DFT results

Crystal; Case; Method; Remark; Energy difference from the wurtzite phase, E − E_wurtzite [meV per formula unit]
ZB Al0.75Sc0.25N:Be,O (2.08% of cations replaced by Be, 2.08% of anions by O); stress-free, Al35Sc12BeN47O SQS supercell, one configuration; LDA; not checked against measurements; 96.7
Be/Zr co-doped zinc-blende GaN (16.7% Be and 16.7% Zr, as fractions of cation sites); stress-free, Ga32Be8Zr8N48 SQS supercell, one configuration; HSE06 on r2SCAN+rVV10 geometries; "not checked against measurements; sensitive to the k-mesh or electronic state"; 32.2
zinc blende Zn0.67Mg0.33O doped with La on 12.5% of cation sites, charge-compensated by cation vacancies on 6.25% of cation sites; stress-free, Zn23Mg16La6O48 SQS supercell, one configuration; HSE06 on r2SCAN+rVV10 geometries; not checked against measurements; 21.9
zinc blende BeO doped with 41.7% Zn on the cation sites; stress-free, Be28Zn20O48 SQS supercell, one configuration; HSE06 on r2SCAN+rVV10 geometries; not checked against measurements; -10.6
layered hexagonal (held flat) Al0.67Sc0.33N with Ca on 4.17% of the cation sites and Hf on 4.17% of the cation sites; stress-free, one quasi-random Al28Sc16Hf2Ca2N48 cell; LDA; not checked against measurements; 17.6
zinc blende GaN with Mg on 25% of the cation sites and Ge on 25% of the cation sites; stress-free, one quasi-random Ga24Mg12Ge12N48 cell; GGA-PBEsol; not checked against measurements; 22.1
AlN:Mg,V (8.33 and 4.17 cat%, respectively), layered hexagonal structure with the layers fixed flat; stress-free, Al42Mg4V2N48 SQS supercell, one configuration; HSE06 on r2SCAN+rVV10 geometries; not checked against measurements; 168.9
layered hexagonal (held flat) AlN with Sr on 8.33% of the cation sites and Sn on 8.33% of the cation sites; stress-free, one quasi-random Al40Sr4Sn4N48 cell; HSE06 on r2SCAN+rVV10 geometries; not checked against measurements; 304.7